Simulation summary

We ran r2SCAN and r2SCAN+rVV10 on AgGaSnSe<sub>4</sub> (space group I-4, No. 82) (remark: signs depend on the cell's orientation) and found that its optical-phonon contribution to the Pockels tensor element r<sub>41</sub> is -1.54 pm/V, its optical-phonon contribution to the Pockels tensor element r<sub>63</sub> is -0.02 pm/V, its optical-phonon contribution to the Pockels tensor element r<sub>13</sub> is 0.40 pm/V and its optical-phonon contribution to the Pockels tensor element r<sub>51</sub> is -0.01 pm/V.

When BeCN<sub>2</sub> (space group I-42d, No. 122) is calculated with r2SCAN (remark: signs depend on the cell's orientation), the optical-phonon contribution to the Pockels tensor element r<sub>41</sub> is -0.70 pm/V and the optical-phonon contribution to the Pockels tensor element r<sub>63</sub> is -0.47 pm/V.

When La<sub>5</sub>Y<sub>3</sub>O<sub>12</sub> (space group I2<sub>1</sub>2<sub>1</sub>2<sub>1</sub>, No. 24) is calculated with r2SCAN (remark: signs depend on the cell's orientation), the optical-phonon contribution to the Pockels tensor element r<sub>41</sub> is 0.31 pm/V, the optical-phonon contribution to the Pockels tensor element r<sub>52</sub> is 0.21 pm/V and the optical-phonon contribution to the Pockels tensor element r<sub>63</sub> is 0.10 pm/V.

We ran r2SCAN on aluminate sodalite Ca<sub>4</sub>Al<sub>6</sub>O<sub>12</sub>Te (remark: signs depend on the cell's orientation) and found that its optical-phonon contribution to the Pockels tensor element r<sub>41</sub> is -0.18 pm/V.

We ran r2SCAN on chalcopyrite CuGaS<sub>2</sub> (space group I-42d, No. 122) (remark: signs depend on the cell's orientation) and found that its optical-phonon contribution to the Pockels tensor element r<sub>41</sub> is -0.84 pm/V and its optical-phonon contribution to the Pockels tensor element r<sub>63</sub> is -0.74 pm/V.

When MgCd4Se5 (space group R3m) is calculated with r2SCAN and r2SCAN+rVV10 (remark: signs depend on the cell's orientation), the optical-phonon contribution to the Pockels tensor element r<sub>33</sub> is 0.34 pm/V, the optical-phonon contribution to the Pockels tensor element r<sub>22</sub> is -0.56 pm/V, the optical-phonon contribution to the Pockels tensor element r<sub>13</sub> is -0.48 pm/V and the optical-phonon contribution to the Pockels tensor element r<sub>51</sub> is -0.40 pm/V.

We ran r2SCAN on MgHfWO6 (space group P42nm) (remark: signs depend on the cell's orientation) and found that its optical-phonon contribution to the Pockels tensor element r<sub>33</sub> is -5.24 pm/V, its optical-phonon contribution to the Pockels tensor element r<sub>13</sub> is 1.39 pm/V and its optical-phonon contribution to the Pockels tensor element r<sub>51</sub> is 1.17 pm/V.

When ordered AgBSe<sub>0.5</sub>S<sub>1.5</sub> (space group C2, No. 5) is calculated with r2SCAN (remark: signs depend on the cell's orientation), the optical-phonon contribution to the Pockels tensor element r<sub>32</sub> is -0.58 pm/V, the optical-phonon contribution to the Pockels tensor element r<sub>61</sub> is 0.72 pm/V, the optical-phonon contribution to the Pockels tensor element r<sub>12</sub> is 0.65 pm/V, the optical-phonon contribution to the Pockels tensor element r<sub>43</sub> is 0.16 pm/V, the optical-phonon contribution to the Pockels tensor element r<sub>63</sub> is -0.55 pm/V and the optical-phonon contribution to the Pockels tensor element r<sub>52</sub> is -0.40 pm/V.

When BaZrSi<sub>3</sub>O<sub>9</sub> (space group P-6c2, No. 188) is calculated with r2SCAN (remark: signs depend on the cell's orientation), the optical-phonon contribution to the Pockels tensor element r<sub>22</sub> is -1.21 pm/V.

When Al<sub>5</sub>As<sub>2</sub>PSe<sub>3</sub> (space group Pmm2, No. 25) is calculated with r2SCAN (remark: signs depend on the cell's orientation), the optical-phonon contribution to the Pockels tensor element r<sub>51</sub> is -0.19 pm/V, the optical-phonon contribution to the Pockels tensor element r<sub>23</sub> is 0.44 pm/V, the optical-phonon contribution to the Pockels tensor element r<sub>42</sub> is 0.44 pm/V, the optical-phonon contribution to the Pockels tensor element r<sub>13</sub> is -0.40 pm/V and the optical-phonon contribution to the Pockels tensor element r<sub>33</sub> is 0.01 pm/V.

We ran r2SCAN on KSr<sub>4</sub>(BO<sub>3</sub>)<sub>3</sub> (space group Ama2, No. 40) (remark: signs depend on the cell's orientation) and found that its optical-phonon contribution to the Pockels tensor element r<sub>42</sub> is 0.94 pm/V, its optical-phonon contribution to the Pockels tensor element r<sub>23</sub> is 0.41 pm/V, its optical-phonon contribution to the Pockels tensor element r<sub>51</sub> is -0.46 pm/V, its optical-phonon contribution to the Pockels tensor element r<sub>13</sub> is -0.42 pm/V and its optical-phonon contribution to the Pockels tensor element r<sub>33</sub> is 0.00 pm/V.

We ran r2SCAN on TiRuTe (space group F-43m, No. 216) (remark: signs depend on the cell's orientation) and found that its optical-phonon contribution to the Pockels tensor element r<sub>41</sub> is -1.43 pm/V.